At the RPBE level, Mn_Co at a basal <a>-type edge dislocation in hexagonal cobalt (P63/mmc) (slip vector 1/3⟨11-20⟩, slip plane (0001), line sense along ⟨1-100⟩, linear defect density 1 per 8.7 Å) (remark: the same calculation in r2SCAN missed its lab check in other metals; the guest's moment changes sign between sites or methods) shows a binding energy to the dislocation (positive if they attract) of 0.31 eV.

According to DFT-PBEsol, Rh-site Mg impurity at the 60° dislocation (b = 1/2⟨110⟩) in cubic rhodium metal (Fm-3m) (slip vector 1/2⟨110⟩ on (111), line sense along ⟨110⟩, one defect per 8.0 Å of dislocation length) (remark: the same calculation in r2SCAN missed its lab check in other metals) has a binding energy to the dislocation (positive if they attract) of 0.52 eV.